We ran SevenNet-0 (machine-learned potential) on BaIr$_4$Ge$_6$ (space group I$\bar{4}$2m, No. 121) (remark: doubtful: the cell is unstable against strain in DFT) and found that its bulk modulus is 124 GPa.
When Mg$_3$ZnS$_2$Se$_2$ (space group Pm, No. 6) is calculated with PBEsol, the formation energy is -1.1 eV per atom.